InGaSSe (P63mc) was studied in r2SCAN+D3(BJ), where its mean electron mass equals 0.17 electron masses.

Cs6B2S5O (Pm) was studied in DFT-r2SCAN, where its mean electron mass equals 0.69 electron masses.

Within DFT (LDA), BaLuO6Cl (P312) is found to have a mean electron mass of 0.58 electron masses.

Ba2ZnSeO6 (Fm-3m) was studied in DFT-HSE06, where its mean electron mass equals 0.22 electron masses.

Mg2PbS3 (P-3m1) was studied in DFT-PBEsol, where its mean electron mass equals 0.37 electron masses.

ScHOSe (P21/m) was studied in TASK, where its mean electron mass equals 1.26 electron masses.

K4PtP2S8 (P-1) was studied in EV93 (remark: doubtful), where its mean electron mass equals 2.51 electron masses.

Within DFT-r2SCAN, LaGaOTe2 (Pca21) is found to have a mean electron mass of 0.67 electron masses.

Na2HgCl4 (Cmmm) was studied in DFT-r2SCAN, where its mean electron mass equals 0.55 electron masses.

Within r2SCAN+SOC, NaKAuAs (Ama2) is found to have a mean electron mass of 0.30 electron masses.

K3Ag3P2 (R-3m) was studied in DFT (LDA), where its mean electron mass equals 0.23 electron masses.

Within TASK, NaSrSCl (R3m) is found to have a mean electron mass of 0.71 electron masses.

K3In2Br5 (I4/mmm) was studied in TASK, where its mean electron mass equals 0.42 electron masses.

AgAlCOCl4 (P-1) was studied in HSE06+D3(BJ) (remark: doubtful), where its mean electron mass equals 2.14 electron masses.

CdPb2HgS3Se (Pm) was studied in DFT-PBEsol, where its mean electron mass equals 0.47 electron masses.

Within r2SCAN+D3(BJ), GaBrI2 (C2/m) is found to have a mean electron mass of 0.64 electron masses.

Within AK13, GaSc4N5 (I4/m) (remark: doubtful) is found to have a mean electron mass of 0.45 electron masses.

Within AK13, InGa3AlSb5 (R3m) is found to have a mean electron mass of 0.04 electron masses.

BaSrGa4O8 (P-31m) was studied in EV93, where its mean electron mass equals 0.38 electron masses.

Within DFT-PBEsol, Ca2OBrI (C2/m) is found to have a mean electron mass of 0.86 electron masses.

ZnTiN2 (I-42d) was studied in DFT-PBEsol, where its mean electron mass equals 0.70 electron masses.

AgAlSiTe2Se2 (C2) was studied in DFT-PBEsol, where its mean electron mass equals 0.53 electron masses.

BaYS2F (P4/mmm) was studied in DFT-HSE06, where its mean electron mass equals 0.38 electron masses.

NaAsF6 (R-3) was studied in DFT (LDA), where its mean electron mass equals 0.94 electron masses.